cubic boron nitride (F4̄3m, no. 216), complex of an interstitial H atom and an interstitial H atom (Hᵢ–Hᵢ), charge +1, spin 1/2, about C3v symmetry, nucleus: B with 4 N at 1.51 to 1.61 Å and 1 H at 1.57 Å, 1.57 Å from the atom with the most spin, mean of 3 alike by HSE06 (remark: this charge is never the stable one; in a test radical the isotropic part was over 25% off the all-electron value) → a_iso(¹¹B) 29.0 MHz, dipolar hyperfine coupling T of ¹¹B (A∥ = a_iso + 2T) 1.30 MHz